Simulation summary

| formula | symmetry | method | remark | mixing energy relative to Co4N and Zn4N in the Pm-3m structure [meV/atom] |
|---|---|---|---|---|
| tetragonal Zn3CoN | P4/mmm | LDA | doubtful: it includes the strain energy of another functional's geometry | -82.75 |
| tetragonal Zn2Co2N | P4/mmm | PBEsol | doubtful: the cell and its end members may not have kept one structure | -144.9 |